Calculated properties

At the PBEsol on HSE06 geometries level, the Ga-Hf pair (Ga_{Al}–Hf_{Al}) in wurtzite AlN (charge 0, spin 1/2, about C1 symmetry, nucleus: Al with 4 N at 1.87 to 1.90 Å, 5.34 Å from the atom with the most spin) (remark: the isotropic part lacks core polarization) shows an isotropic hyperfine parameter a for ²⁷Al of 31.5 MHz and a ²⁷Al anisotropic hyperfine constant b (A∥ = a + 2b) of 0.98 MHz.

At the hybrid DFT (HSE06) level, the Hf-Si pair (Hf_{Al}–Si_{Al}) in theta-Al2O3 (charge -1, spin 1/2, on the Al site with 4 O at a mean 1.77 Å and the Al site with 6 O at a mean 1.93 Å, about Cs symmetry, nucleus: Al with 6 O at 1.78 to 1.98 Å, 3.08 Å from the atom with the most spin, mean of 2 alike) (remark: the isotropic part lacks core polarization) shows an isotropic hyperfine parameter a for ²⁷Al of 45.5 MHz and a ²⁷Al anisotropic hyperfine constant b (A∥ = a + 2b) of 1.73 MHz.